At the RPBE//rev-vdW-DF2 level, the surface reaction (CH3)2NNH2_ads → CH3N(CH2)NH2_ads + H_ads on Rh(111) with 3.0 × 10¹⁴ cm⁻² of preadsorbed CH2CHCH2 (in-plane cell area 1.01 nm²) (remark: the barrier may be too high, as the path starts above the reactants' lowest state; the layer rearranges into a higher form than its reference, and a lower one may exist) shows an energy of the transition state less that on the clean surface, both relative to the gas of 1.63 eV.
At the optB88-vdW//rev-vdW-DF2 level, the reaction Ir(MeCp)(cod)* → Ir(cyclo[C(CH2)CHCHCHCH])(cod)* + H* on Ir(211) precovered with 7.7 CO per nm² (1.82 nm² cell, cod: 1,5-cyclooctadiene) (remark: the same calculation in rev-vdW-DF2 missed its lab check on clean surfaces' barriers; it binds differently on the clean surface) shows an energy of the transition state less that on the clean surface, both relative to the gas of 2.68 eV.
At the optB88-vdW//rev-vdW-DF2 level, HCOOH* → COOH* + H*, Ru(0001), 1.9 chd nm⁻² precoverage (1.59 nm² cell, chd: 1,3-cyclohexadiene) (remark: the same calculation in rev-vdW-DF2 missed its lab check on clean surfaces' barriers; the clean surface's cell may differ in width) shows an energy of the transition state less that on the clean surface, both relative to the gas of 0.00 eV.
At the rev-vdW-DF2 level, the reaction AlH3(N(CH3)3)* → AlH3* + N(CH3)3* on Mo(110) precovered with 10.7 O per nm² (1.12 nm² cell) (remark: this method missed its lab check on clean surfaces' barriers; the layer has a lower arrangement that the search missed; the layer rearranges into a higher form than its reference, and a lower one may exist; the clean surface was searched harder than the layer; only an estimate, as no saddle converged; further bonds break past the saddle) shows an energy of the transition state less that on the clean surface, both relative to the gas of 0.69 eV.